Calculated properties

- monoclinic Ru2IrNi (P2/m), at a pressure of 20 GPa: LAK volume 12.7 Å³ per atom